Formula, Method, Remark, "Desorption rate constant at 200 °C, log10(k/s⁻¹)", "Desorption rate constant at 300 °C, log10(k/s⁻¹)", "Desorption rate constant at 400 °C, log10(k/s⁻¹)"
MoHCp(CO)3 adsorbed on Mo(110), detailed balance with unit sticking on optB88-vdW//rev-vdW-DF2, "the same calculation in rev-vdW-DF2 missed its lab check on binding energies; some starts fell apart, so it may be short-lived", -35.4, -25.6, -18.8